[RPBE] [1-100](22-45) STGB of hcp Hf (remark: the same calculation in r2SCAN missed its lab check; may depend on the cell's size; the boundary is a wide layer): grain boundary energy = 0.860 J m⁻²
[r²SCAN on HSE06 geometries] α-quartz SiO2 (space group P3221), As on Si's site next to interstitial H, charge +1, spin 1/2, about C1 symmetry, nucleus: O with 2 Si at 1.60 to 1.61 Å, 4.13 Å from the atom with the most spin (remark: this charge is never the stable one; in a test radical the isotropic part was over 25% off the all-electron value): ¹⁷O Fermi contact term = -6.17 MHz, anisotropic part b of the ¹⁷O hyperfine interaction (A∥ = a_iso + 2b) = -2.88 MHz
[B3LYP-D4/C-PCM] first transition state in the aqueous cleavage of the Si-N bond of Si(NH2)3-NHSiH3 (a cluster model of silicon nitride) by water (helped by NH4⁺), 3 further explicit waters, etchant at 1 mol/L, associative path; at this point: Si-O forms and H transfer: length of the Si–N bond to the leaving group = 1.705 Å, magnitude of the imaginary vibrational frequency = 79 cm^-1, d(Si–O) of the forming bond = 2.647 Å, ∠(forming bond, bond to LG) = 85 °
[r²SCAN+rVV10] Sn5/W(110), most stable three-dimensional or standing geometry: smallest Sn-Sn separation within the cluster = 2.92 Å, distance to the nearest surface W atom = 2.67 Å, net Bader charge of the cluster = -0.08 e, ms of the cluster (Hirshfeld, net) = 0.0 Bohr magnetons, cluster/support interaction energy with the isolated cluster kept at its adsorbed geometry (positive for attraction) = 11.60 eV
[r²SCAN+rVV10] isolated Pd atom on substrate-free 1T-HfS2 single layer with a cross-layer S vacancy pair on nearest-neighbour top and bottom sites, at the transition state for crossing the sheet: distance from the sheet's mid-plane = 0.20 Å, Bader charge of Pd = -0.83 e, minimum Pd–Hf distance = 2.48 Å, deformation energy of the sheet = 0.50 eV
[PBE0-D3(BJ)//ωB97X-D3(BJ)] gaseous HfMe4, name: tetramethylhafnium (remark: not checked against measurements; the ion is at best metastable): EA_ad = -0.30 eV, VDE of the anion = 0.59 eV
[r2SCAN meta-GGA] amorphous InGaZnO4 generated with a cooling rate of 270 K/ps, O atom (bonded to 1 In, 1 Ga and 1 Zn; 3.78 Å from the defect) at interstitial H (charge -1; as a hydroxyl; nearest metals In at 2.7 Å, In at 2.8 Å, Ga at 3.2 Å, In at 3.5 Å and Zn at 3.5 Å) (remark: not checked against measurements; a learned potential made the glass; it may ionize in a larger cell; metals trap two of the electrons, and in HSE06 such forms are almost never as stable as charge +1; without the cell's charged background, about 0.2 eV higher per unit of positive charge; with the core hole its sign may differ): initial-state contribution to the O 1s binding energy shift from the average over O atoms in the defect-free film = -0.52 eV, O 1s binding energy shift in the initial-state approximation, relative to the same atom without the defect = -0.35 eV
[scalar-relativistic PBE0] carbon–iron neutral-atom pair in isolation, lowest-lying state found, unrestricted orbitals (remark: unlike r2SCAN's): twice the total spin projection (2S_z) at 0.2 Å = 0.00, twice the total spin projection (2S_z) at 0.45 Å = 0.00